PbCdI4 [C2/m]
functional: r2SCAN shifted to the HSE06 gap with spin–orbit coupling
theoretical onset energy in excess of the band gap E_g: 0.11 eV
optical absorption edge at 10 μm⁻¹ (direct transitions only): 3.04 eV
α_direct at λ = 589 nm: 0.00 per μm
maximum theoretical PV efficiency for a 0.5-micrometer-thick absorber (direct absorption only): 7.7 %

Tl2La2PaS6 [C2/m]
functional: r2SCAN+rVV10
effective DOS N_v (T = 300 K): 7.1e+20 cm^-3
separation of the two highest valence bands in the VBM spin channel: 1.75 eV
magnitude of the VBM offset between spin channels: 1.70 eV